Simulation summary

Calculations on the etch step (*Si)2SiBr2 + HCl(g) → (*Si)SiBr2Cl + *SiH (HCl breaking the Si-Si back bond; once the site has reacted with 1 Br2) on Si(100)-(2×1), with one Br on each dimer atom (1.18 nm² cell) with r²SCAN+rVV10 (remark: includes the strain of a crowded layer; one ligand starts as a bridge to another atom) yield a newly formed Si–Cl bond distance in the product state of 2.12 angstrom and a newly formed Si–H bond distance in the product state of 1.50 angstrom.

With PBEsol on HSE06 geometries, we obtain for an iron substitutional on magnesium in MgO (charge 0, spin 2, about C2h symmetry, nucleus: Mg with 6 O at 2.09 to 2.10 Å, 4.22 Å from the atom with the most spin, mean of 2 alike) (remark: the isotropic part lacks core polarization) an isotropic hyperfine constant a(²⁵Mg) of -0.65 MHz and a ²⁵Mg axial hyperfine parameter b (A∥ = a + 2b) of -0.11 MHz.

With r2SCAN, we obtain for an additional B atom in a-Ti₄₂Si₈N₅₀ (in one cell, at the highest saddle of the easiest endless path, with nearby atoms N 1.39, Si 1.90, Si 2.14, Ti 2.15 Å away) (remark: a learned potential made the glass) an imaginary vibrational frequency of B in the fixed host, lowest of three modes of 118 cm-1, a vibrational wavenumber of B in the frozen host (intermediate of three modes) of 558 cm-1 and a highest of the three B vibrational frequencies with host atoms fixed of 1101 cm-1.

With HSE06-D3(BJ)//r²SCAN+rVV10, we obtain for the reaction Ti* + 4 F* + H2(g) → Ti vacancy + TiHF3(g) + HF(g) at a top Ti atom (originally bonded to 4 O and 2 F) on anatase TiO₂(101) after fluorination to 10.3 F nm⁻² (1.16 nm² surface cell) (remark: r2SCAN+rVV10 missed its lab check on which materials etch) an overall reaction energy, normalized per atom removed of 5.44 eV.

With r2SCAN, we obtain for vacancy-mediated migration of manganese in W₂C (P3̄1m) (substituting for W, as a complex with a vacant W site) (remark: not checked against measurements) a solute–vacancy binding enthalpy at 0 K (positive when the pair is bound) of 0.05 eV.

With r²SCAN+rVV10, we obtain for an orthorhombic (Pca2_1) Hf₀.₅Zr₀.₅O₂(001) ferroelectric capacitor with Mo(110) electrodes at zero bias (bcc molybdenum constrained to the film's in-plane cell, ordered alloy 8 cationic layers thick, one domain, sharp interfaces, 1/2 surplus oxygen per outer-layer cation on the top-electrode side, polarization defined against cubic fluorite and pointing to that side) (remark: not checked against measurements) a change in conduction band offset at the top electrode relative to the stoichiometric interface of 0.05 eV.

Calculations on the reaction N2H4* → 2 NH2* on Mo(321) precovered with 1.2 PhEt per nm² (1.67 nm² cell, PhEt: ethylbenzene) with optB88-vdW//rev-vdW-DF2 (remark: the same calculation in rev-vdW-DF2 missed its lab check on clean surfaces' barriers; the clean surface's cell may differ in width) yield a TS energy shift, covered minus clean surface, gas-referenced of 0.11 eV.

With HSE06, we obtain for N on O's site next to N on O's site in ZrSiO4 (I41/amd) (charge -1, spin 1/2, about C1 symmetry, nucleus: Zr with 7 O at 2.13 to 2.30 Å and 1 N at 2.16 Å, 2.16 Å from the atom with the most spin) (remark: this charge is never the stable one; the sign means little, as η is near 1) a ⁹¹Zr quadrupole coupling constant C_Q of -28.7 MHz and a quadrupolar asymmetry parameter η_Q of 0.93.

With RPBE//r²SCAN+rVV10, we obtain for the etch step (*Ge)2(*GeH)Ge(NH2) + HF(g) → (*Ge)2GeF(NH2) + *GeH2 (HF breaking the Ge-Ge dimer bond) on Ge(100)(2×1) with two H atoms per dimer (one on each Ge) (1.28 nm² surface cell) (remark: not checked against measurements) an adsorption energy ΔE_ads of the unreacted species (more negative = more strongly bound) of -0.41 eV and a reaction energy from separated reactants to product of -0.06 eV.

Calculations on a boron substitutional on gallium neighboring a calcium substitutional on gallium in GaN (net magnetization 1 μB (q = 0), 0 μB (q = -1)) with r2SCAN (remark: this method missed its lab check) yield a trap level E_t − E_v (0/−1) of 0.54 eV and a trap depth E_c − E_t (0/−1) of 1.82 eV.

Calculations on indium on the hafnium site near the interface of a-HfO₂ on a-In₂O₃ (z = 1.3 Å into a-HfO₂ (z = 0 at interface 1), bonding neighbors: 6 O) with HSE06 (remark: one site in one model; involves a charge at which the stack's own anions bond to each other; not converged with the cell's size; this method missed its lab check) yield an effective U for charge state 0 of -0.94 eV.

Calculations on NbBr₅ adsorbed on Cl-precovered (7.8 nm⁻²) Si-terminated NbSi₂(101̄2) (surface cell area 1.53 nm²) with RPBE//rev-vdW-DF2 (remark: the same calculation in rev-vdW-DF2 missed its lab check on clean surfaces; the surface itself rearranges; an adsorbed state may be short-lived; it may split as it lands; the layer has a lower arrangement that the search missed; it binds differently on the clean surface) yield a change in E_ads with respect to the pristine surface (positive = less strongly bound) of 1.40 eV.

Calculations on t-Hf₀.₅Zr₀.₅O₂:Be (P42/nmc) with 3.12% Be on the cation sublattice and 1.56% charge-compensating V_O on the O sublattice (on a (001) polar-phase template at 0% epitaxial strain, in its own energetically favored orientation, one Zr₁₆Hf₁₅BeO₆₃ quasirandom configuration) with HSE06 on r²SCAN+rVV10 geometries (remark: the same calculation in r2SCAN+rVV10 missed its lab check; the tetragonal cell is distorted, and is tetragonal only on average) yield an energy relative to the polar orthorhombic Pca2_1 film of 21.8 meV per formula unit.

With LAK on r²SCAN geometries, we obtain for an O atom (bonded to 3 In and 1 Ga; 2.76 Å from the defect) at an O vacancy (charge +2; the missing O was bonded to 2 In and 1 Ga; nearest metals In at 2.0 Å, In at 2.3 Å, Ga at 2.5 Å, In at 3.1 Å and In at 3.4 Å) in a-InGaZnO (In:Ga:Zn = 2:1:1) (remark: such values missed their lab check; a learned potential made the glass; includes a lasting rearrangement of the glass) an electric quadrupole coupling constant C_Q of the O-17 nucleus of -2.56 MHz.

With r²SCAN on r²SCAN+rVV10 geometries, we obtain for a freestanding AlN thin film with (101̄0) orientation and 6 cation layers derived from the wurtzite structure (P63mc) (3×2 cell with bare faces: 1 Ga substituted for Al, 92 Å² cell, dopant layer = 2nd cation layer from the surface) (remark: the same calculation in r2SCAN+rVV10 missed its lab check) a Ga segregation energy relative to the film center, negative when favorable of -0.039 eV per Ga.

Calculations on the [1̄21̄0]-oriented step edge on the (101̄0) face of Co (P6₃/mmc) (monolayer-high step on the unreconstructed (404̄1) vicinal surface, 15.8 Å wide terraces with closely spaced top two planes, PBEsol minimum-energy edge termination with 8-fold coordinated Co as its least coordinated atom) with PBEsol (remark: such dipoles came out smaller than the few measured ones) yield a step-edge dipole p_step per unit cell along the step (positive if the work function drops) of -0.022 D.

Calculations on the gas-phase ion-pair formation e⁻ + Sn(iPr)(NMe2) → Sn(iPr)⁻ + NMe2⁺ (rearranged) + e⁻ with CCSD(T)//ωB97X-D3(BJ) (remark: not checked against measurements) yield a thermochemical threshold at 0 K of 7.51 eV.

With HSE06 on r²SCAN+rVV10 geometries, we obtain for polar orthorhombic (Pca21) HfO₂ with Se on 1.56% of the anion sites (Hf₃₂O₆₃Se cell at zero stress, most favorable ferroelectric switching path found without constraints in 32 formula units) (remark: not checked against measurements) a ferroelectric switching energy barrier of 48.7 meV per formula unit.

Calculations on an O atom (bonded to 1 In and 3 Ga; 3.94 Å from the defect) at interstitial H (charge -1; as a hydroxyl; nearest metals Ga at 2.3 Å, In at 2.7 Å, In at 2.8 Å, In at 3.1 Å and Ga at 3.2 Å) in a-InGaZnO (In:Ga:Zn = 2:3:1) with HSE06 on r²SCAN geometries (remark: such values missed their lab check; a learned potential made the glass; it may ionize in a larger cell; metals trap two of the electrons, and in HSE06 such forms are almost never as stable as charge +1) yield an electric quadrupole coupling constant C_Q of the O-17 nucleus of 2.94 MHz.

With r²SCAN+rVV10//rev-vdW-DF2, we obtain for the reaction cyclo[CH2CH2CHCHCH]* → CpH* + H* on Si-terminated ZrSi2(021) (axes c < a < b) (remark: not checked against measurements) a ΔE_r (each adsorbed species calculated separately) of -0.26 eV.

Calculations on an O atom (bonded to 3 In; 2.57 Å from the defect) at interstitial H (charge -1; as a hydroxyl; nearest metals In at 2.4 Å, In at 2.5 Å, Zn at 2.6 Å, Zn at 2.8 Å and In at 3.0 Å) in amorphous In-Zn oxide (In:Zn = 1:3) with HSE06 on r²SCAN geometries (remark: such values missed their lab check; a learned potential made the glass; it may ionize in a larger cell; metals trap two of the electrons, and in HSE06 such forms are almost never as stable as charge +1) yield an electric quadrupole coupling constant C_Q of the O-17 nucleus of 4.46 MHz.

Calculations on the reaction Ti-O + NH3 → Ti-NH2 + H-O of one molecule with one Ti-O bond in amorphous TiSi2O6 (at one 1.82 Å bond picked for a low transition state, with the attacked Ti bonded to 4 O, and the leaving O to 2 Ti at an angle of 131° to the bond, at the transition state) with r²SCAN+rVV10 (remark: a learned potential made the glass; other bonds change too; a higher saddle may lie on the way) yield an imaginary frequency ω_i of the unstable mode in an otherwise rigid glass of 385 cm-1, a leaving-group distance d(Ti–O_lg) at the attacked Ti of 3.63 angstrom, a distance of the molecule's nitrogen atom from the attacked titanium atom of 1.97 angstrom, a N(molecule)–H(transferred) distance of 1.34 angstrom and an internuclear distance r from the migrating H to the leaving-group O of 1.16 angstrom.

With HSE06 on r²SCAN geometries, we obtain for an O atom (bonded to 2 Ga and 1 Zn; 3.08 Å from the defect) at interstitial H (charge -1; as H on metal; nearest metals Ga at 1.6 Å, Ga at 2.3 Å, Ga at 2.8 Å, Ga at 2.9 Å and Zn at 3.0 Å) in amorphous gallium zinc oxide with an atomic Ga:Zn ratio of 5:1 (remark: such values missed their lab check; a learned potential made the glass; usually not the lowest form at this charge) an electric quadrupole coupling constant C_Q of the O-17 nucleus of 6.56 MHz.

With r2SCAN, we obtain for an In atom (bonded to 5 O; 3.17 Å from the defect) at interstitial H (charge +1; as a hydroxyl; nearest metals Zn at 2.4 Å, In at 2.8 Å, In at 2.8 Å, In at 2.9 Å and In at 3.2 Å) in amorphous indium zinc oxide with an atomic In:Zn ratio of 2:1 (remark: not checked against measurements; a learned potential made the glass; without the cell's charged background, about 0.2 eV higher per unit of positive charge; with the core hole its sign may differ) an In 1s XPS binding energy shift (initial-state approximation) referenced to the mean of all In sites in the defect-free film of 0.23 eV and an initial-state In 1s core-level binding energy shift relative to the same atom in the defect-free structure of 0.06 eV.

With DD-PBE0 on HSE06 geometries, we obtain for a boron substitutional on carbon neighboring a phosphorus substitutional on carbon in 4H-SiC (4H polytype, charge +1, spin 1/2, on the quasi-cubic site of C and the quasi-cubic site of C, about C1 symmetry, nucleus: C with 4 Si at 1.85 to 1.90 Å, 3.1 Å from the atom with the most spin) a ¹³C isotropic hyperfine parameter a_iso of 4.85 MHz, a ¹³C anisotropic hyperfine parameter b (A∥ = a + 2b) of 4.18 MHz and a N↑ − N↓ in the atom's Voronoi cell of 0.036 electrons.

Calculations on the recoil ejection of SiCl2 from the surface of rearranged form of amorphous SiO2 with free OH, then modified (added HCl: 4.1 per nm²) (kick along the outward normal to the group SiCl2 as a whole, which has 2 Si-O bonds to the surface and whose Si lies 1.29 Å below the highest atom, 1.45 nm² cell at 0 K, one trajectory after a recoil of 32.21 eV) with r²SCAN molecular dynamics (remark: a learned potential made the glass) yield a vertical displacement of SiCl₂ at 56.72 fs of 3.53 angstrom, a vertical displacement of SiCl₂ at 67.22 fs of 4.07 angstrom, a vertical displacement of SiCl₂ at 76.22 fs of 4.52 angstrom and a vertical displacement of SiCl₂ at 86.72 fs of 5.04 angstrom.

Calculations on an erbium substitutional on dysprosium in cubic Dy₂O₃ (Wyckoff 8a, coordination shell 6 × O, mean distance 2.28 Å, μ − μ(element) = 0 eV for Er and 0 eV for Dy) with r²SCAN with HSE06 band edges (remark: the guest's 4f shell is frozen; not checked against measurements) yield an energy of formation for net charge 0 with the electron chemical potential at the VBM of -0.11 eV, an energy of formation for net charge -2 with the electron chemical potential at the VBM of 11.24 eV and a defect formation energy E^f for a mid-gap Fermi level of -0.11 eV.

With transition-state theory on ωB97M-V//r²SCAN+rVV10, we obtain for the reaction O-Sn(OMe)3* + H2O → O-Sn(OH)(OMe)2* + MeOH (co-reactant's ligand exchange; following O-H* + Sn(OMe)4 → O-Sn(OMe)3* + MeOH; the grafted Sn is bonded to one O and one OH of the surface) on hexagonal wurtzite ZnO(0001) surface hydroxylated with 5.6 bridge-bonded OH per nm² (1.08 nm² surface cell) (remark: r2SCAN+rVV10 missed its lab check on barriers; a higher saddle may lie on the way; the barrier may be largely the molecule's release from another site; the polar slab has an unscreened field; the products lie above the transition state) a log10 r (r in s⁻¹ per free site), from the gas phase at 1 Torr and 200 °C of 4.8, a log10 r (r in s⁻¹ per free site), from the gas phase at 1 Torr and 300 °C of 4.3, a log10 r (r in s⁻¹ per free site), from the gas phase at 1 Torr and 400 °C of 4.0, a log10[k(100 °C)/s⁻¹], starting from the adsorbed state of 2.4, a log10[k(200 °C)/s⁻¹], starting from the adsorbed state of 4.9 and a log10[k(300 °C)/s⁻¹], starting from the adsorbed state of 6.5.

Calculations on the reaction Al(dmap)Cl2* → Al(dmap)Cl* + Cl* on Al-terminated NiAl(100) (dmap: 1-dimethylamino-2-propoxide) with optB88-vdW//rev-vdW-DF2 (remark: the same calculation in rev-vdW-DF2 missed its lab check) yield an energy barrier for the surface reaction from the adsorbed initial state of 0.04 eV and a saddle-point energy with respect to the gaseous reactant of -2.65 eV.

Calculations on MoF₅* → MoF₄* + F* over Si-terminated Mo₃Si(110) in the presence of 5.9 CH₃ per nm² (surface cell area 1.35 nm²) with r²SCAN+rVV10//rev-vdW-DF2 (remark: the same calculation in rev-vdW-DF2 missed its lab check on clean surfaces' barriers; the surface itself rearranges; the layer rearranges into a higher form than its reference, and a lower one may exist; further bonds break past the saddle) yield a saddle-point energy with respect to the gaseous reactant of -1.97 eV and a TS energy shift, covered minus clean surface, gas-referenced of 0.92 eV.

Calculations on the reaction Al(CH3CH(CH2)CH3)* + H* → Al* + CH3CH(CH3)CH3* on Al/Cu-terminated θ-CuAl2(101) with r²SCAN+rVV10//rev-vdW-DF2 (remark: this method puts whole depositions too far uphill) yield a ΔE_r (each adsorbed species calculated separately) of 0.00 eV.

With B3LYP-D4/C-PCM, we obtain for the intermediate in the aqueous cleavage of the Ge-Si bond of GeH2(OH)-SiH3 (a cluster model of SiGe) by water (helped by NH3) (3 further explicit waters, etchant at 1 mol/L, direct path with no adduct; at this point: with the bond broken and a new group on the center) a r(Ge–Si_leaving) of 4.516 angstrom.